Computed values

When the (010) facet of Ge2N2O (space group Cmc2_1, No. 36) (5.8-Å-thick slab) is calculated with SevenNet-0 (machine-learned potential), the γ_surf is 1.47 J m-2.

We ran PBE+D3 on the (11-20) facet of SrZn2N2 (space group P-3m1, No. 164) (7.1-Å-thick slab) (remark: doubtful: it includes the strain energy of another functional's geometry) and found that its γ_surf is 1.39 J m-2.

When the (010) facet of NbWMo (space group Fmm2, No. 42) (9.1-Å-thick slab) is calculated with PET-OMat-S (machine-learned potential), the γ_surf is 2.74 J m-2.

We ran r2SCAN on the (100) facet of ordered Zr0.8Ti0.2C (space group C2/m, No. 12) (14.2-Å-thick slab) (remark: doubtful: it includes the strain energy of another functional's geometry) and found that its γ_surf is 3.81 J m-2.

We ran WC on the (100) surface of rutile TiO2 (space group P42/mnm) (6.9 Å film) (remark: doubtful: it includes the strain energy of another functional's geometry) and found that its γ_surf is 0.92 J m-2. Experiment gives TiO2 (rutile, P42/mnm) a mean surface energy of 2.2 J/m² (surface enthalpy).

We ran MEAM (force field) on the (001) facet of delta-TiN (18.9-Å-thick slab) and found that its γ_surf is 1.30 J m-2.

We ran PBE on the (100) facet of orthorhombic ZnSiN2 (13.1-Å-thick slab) (remark: doubtful: it includes the strain energy of another functional's geometry) and found that its γ_surf is 2.12 J m-2.

When the (100) facet of ordered W0.8Mo0.2 (space group C2/m, No. 12) (12.9-Å-thick slab) is calculated with PBEsol, the γ_surf is 3.83 J m-2.